Simulation summary

We ran HSE06 on a neutral copper antisite on the gold site ($\mathrm{Cu_{Au}}$) (next to 4 Au and 8 Cu) in Au$_3$Cu$_5$ in Cmmm (32-atom cell) and found that its density of states N(E) averaged over approximately E$_F$ ± 0.4 eV is 0.212 states/eV per atom.
When Y4BSe2S in Cmmm is calculated with LDA, the calculated band gap is 0.00 eV.
When Pd$_6$ZnIn$_5$(010) in C2/m (6.8 Å film) is calculated with r²SCAN (remark: doubtful: the k-mesh, or the interpolation on it, may be too coarse), the density of states N(E) averaged over approximately E$_F$ ± 0.2 eV is 0.369 states/eV per atom.
When selenium-site arsenic ($\mathrm{As_{Se}}$) (site 2 of 4) in FeSb$_2$Se$_4$ in P-1 (1 in 16) is calculated with PBEsol+DMFT (remark: not the ground state), the long-time d-shell moment in the paramagnet (maximum over sites) is 3.029 μ_B and the maximum short-time (τ = 0) d-shell moment is 3.133 μ_B.
We ran GGA-PBEsol on YHOSe in P2$_1$/m and found that its volume per atom is 16.2 A^3/atom.
When a neutral germanium antisite on the antimony site ($\mathrm{Ge_{Sb}}$) in Sr$_5$Ge$_2$Sb in Fmmm (32-atom cell) is calculated with r²SCAN, the average outward movement of the atoms coordinating the defect site is -0.056 Å and the maximum atomic displacement in the host lattice is 0.093 Å.
When a neutral lead vacancy ($\mathrm{V_{Pb}}$) in RbPbAs in P6$_3$mc (24-atom cell) is calculated with r²SCAN, the average outward movement of the atoms coordinating the defect site is -0.124 Å and the maximum atomic displacement in the host lattice is 0.164 Å.
We ran r²SCAN on a neutral yttrium vacancy ($\mathrm{V_{Y}}$) (4-fold site) in Y$_3$Al$_2$ in P4/mbm (30-atom cell) and found that its average outward movement of the atoms coordinating the defect site is 0.200 Å and its maximum atomic displacement in the host lattice is 0.207 Å.
When a neutral carbon vacancy ($\mathrm{V_{C}}$) (site 2 of 3) in NbTi$_5$C$_6$ in P-3m1 (48-atom cell) is calculated with r²SCAN, the average outward movement of the atoms coordinating the defect site is 0.081 Å and the maximum atomic displacement in the host lattice is 0.088 Å.
We ran r2SCAN+D3(BJ) on a sheet of Ga6Te3SeS2 in Cm (2 layers) (remark: doubtful) and found that its electron affinity is 3.49 eV.
We ran r²SCAN on a (110) film of Cu4Al (about 12 Å thick ({210} on the underlying cubic axes), with Pt for the outermost Cu) and found that its vacuum work function is 4.78 eV.
We ran HSE03 on a (11-20)-cut slab of Au$_2$InSn (about 8 Å thick (on the ordered crystal's own axes), with Bi for the outermost In) and found that its vacuum work function is 4.14 eV.
We ran GAM on TiNbVSn(110) in F-43m (9.1 Å film) (remark: doubtful) and found that its net magnetization is 0.24 μ_B/atom.
We ran HSE06 on a neutral Te-on-Se antisite in Cd5Se2Te3 in Imm2 (30-atom cell) and found that its average outward movement of the atoms coordinating the defect site is 0.134 Å and its maximum atomic displacement in the host lattice is 0.138 Å.
When the (10-10) surface of GaBiTe2 in R-3m (3.8 Å film) is calculated with LDA, the vacuum work function is 4.89 eV.
We ran r2SCAN+D3(BJ)-ATM on Ge substituting for Ga in Fr2RbGaF6 in Fm-3m (1 in 4) and found that its calculated largest spacing between adjacent energy levels near the Fermi level is 4.764 eV and its calculated E$_{LUMO}$ − E$_{HOMO}$ is 0.542 eV.
We ran r2SCAN+rVV10 on SnGeSTe in Pm and found that its lattice parameter a is 4.682 Å, its lattice constant b is 4.028 Å, its c-axis lattice parameter is 11.24 Å, its crystallographic density D$_x$ is 5.497 g/cm3, its average nearest-neighbor distance ⟨d$_{NN}$⟩ is 2.633 Å and its average S nearest-neighbor distance is 2.449 Å.
We ran GGA-PBEsol on Sc$_{13}$Ag$_{13}$S$_2$O$_{24}$ in P-1 (close pair) and found that its pair binding energy (negative = bound) is -0.135 eV.
When tantalum-site molybdenum ($\mathrm{Mo_{Ta}}$) in TaWSi in Pnma (1 in 8) is calculated with GGA-PBEsol, the ΔE$_{sub}$ is 0.72 eV.
We ran PET-MAD-S 1.6 (machine-learned potential) on the (010) surface of SrPd2Al in Pmmn (3.4 Å film) and found that its surface energy γ is 1.31 J m-2.
When SrGaSb(100) in Pnma (12.1 Å film) is calculated with r²SCAN, the density of states N(E) averaged over approximately E$_F$ ± 0.2 eV is 0.373 states/eV per atom.
We ran r²SCAN on carbon-site phosphorus ($\mathrm{P_{C}}$) in Ta$_3$AlC$_2$ in P6$_3$/mmc (1 in 16) and found that its ΔE$_{sub}$ is 2.53 eV.
When a (11-20)-cut slab of PtAu$_3$ (about 7 Å thick ({110} on the underlying cubic axes), with Ni for the outermost Au) is calculated with GGA-PBEsol, the density of states N(E) averaged over approximately E$_F$ ± 0.2 eV is 1.326 states/eV per atom, the spin polarization around the Fermi energy is -55.78 % and the maximum local spin moment is 0.681 μ_B.
When TiV$_2$N in P4/nmm is calculated with r²SCAN, the formation energy per atom is -1.00 eV atom⁻¹.
We ran r²SCAN on HgIn$_2$PbI$_3$Cl in Cm and found that its conduction-band effective mass is 0.37 m_0.
We ran GGA-PBEsol on Pd$_3$AgTe in P2$_1$/m and found that its minimum optical phonon frequency ω$_{min}$ at the Γ point (imaginary modes negative) is 50.25 1/cm.
When MnAlSi in I4mm is calculated with r²SCAN, the C33 is 309.4 GPa, the C44 is 209.3 GPa, the Poisson's ratio (Hill) is 0.179, the longitudinal acoustic velocity (polycrystalline average) is 8.756 km/s, the polycrystalline transverse sound velocity is 5.474 km/s and the Θ$_D$ (elastic) is 786.9 K.
We ran r²SCAN on a neutral germanium antisite on the arsenic site ($\mathrm{Ge_{As}}$) (5-fold site) in La$_2$Ir$_4$GeAs$_3$ in P-4m2 (30-atom cell) and found that its density of states N(E) averaged over approximately E$_F$ ± 0.4 eV is 0.481 states/eV per atom.
We ran r2SCAN+SOC on Hf2ZrPd9 in P4/mmm (remark: doubtful: the average over energy may be far from the value at the Fermi level itself, and can even change the other way) and found that its density of states N(E) averaged over approximately E$_F$ ± 0.4 eV is 0.528 states/eV per atom.
We ran GGA-PBEsol on a neutral hafnium monovacancy (VHf) in Hf1 Nb1 O4 in P-42<sub>1</sub>m (24-atom cell, μ<sub>i</sub> = μ<sub>i</sub>(pure element)) and found that its energy of formation is 3.22 eV.
When Ba$_5$ZnIn$_2$ in Pbam is calculated with SevenNet-0 (machine-learned potential), the minimum optical phonon frequency ω$_{min}$ at the Γ point (imaginary modes negative) is 23.47 1/cm.
When a neutral tantalum vacancy ($\mathrm{V_{Ta}}$) in TaTi$_3$C$_4$ in Pm-3m (32-atom cell) is calculated with rMS-RPBEl, the density of states N(E) averaged over approximately E$_F$ ± 0.4 eV is 0.230 states/eV per atom.